DFT results

## transition state of the gas-phase protolysis RhCp(CO)2 + PH3 → Rh(PH2)(CO)2 + CpH, reaction path with 2S+1 = 1
ωB97X-D3(BJ) results
breaking Rh–C bond length: 2.33 Å
Mayer bond index of the breaking Rh···C bond: 0.59
breaking H–P bond length: 1.72 Å
Mayer bond index of the breaking H···P bond: 0.46
Rh···P separation in the nascent bond: 2.31 Å
BO_Mayer(Rh–P) of the forming bond: 0.75

## transition state of the gas-phase ligand exchange Rh(CH2CHCH2)3 + Al(N(CH3)2)3 → Rh(CH2CHCH2)2(N(CH3)2) + Al(CH2CHCH2)(N(CH3)2)2, step 1 of 2 along the singlet reaction coordinate
ωB97X-D3(BJ) results
distance between the Rh and C atoms whose bond is broken in the reaction: 2.09 Å
Rh-C MBO (bond broken on reaction): 0.95
distance between the Al and N atoms whose bond is broken in the reaction: 1.79 Å
Al-N MBO (bond broken on reaction): 1.07
separation of the rhodium and nitrogen atoms between which the reaction forms a bond: 3.90 Å
MBO of the Rh–N bond that forms in the reaction: 0.00

## the transition state of the gas-phase protolysis Rh(EtCp)(cod) + CH3OH → Rh(CH3O)(cod) + EtCpH, singlet path; EtCpH: 1-ethylcyclopentadiene, cod: 1,5-cyclooctadiene
ωB97X-D3(BJ) results
breaking Rh–C bond length: 2.36 Å
Mayer bond index of the breaking Rh···C bond: 0.60
breaking H–O bond length: 1.39 Å
Mayer bond index of the breaking H···O bond: 0.25
Rh···O separation in the nascent bond: 2.03 Å
BO_Mayer(Rh–O) of the forming bond: 0.40